Calculated properties

| compound | symmetry | functional | remark | bulk elastic modulus [GPa] |
|---|---|---|---|---|
| RuCu₃ intermetallic | No. 166 | PET-OMat-S (machine-learned potential) | - | 169 |
| BiGeSbSe₄ | No. 160 | PET-OMat-S (machine-learned potential) | doubtful: it relaxed to a cell whose proportions differ from the given one's by over 8% | 37 |
| rock-salt CV | No. 225 | PBEsol | - | 329 |
| BaTiSe₃ (barium titanium selenide) | No. 38 | MACE-MPA-0 (machine-learned potential) | - | 39 |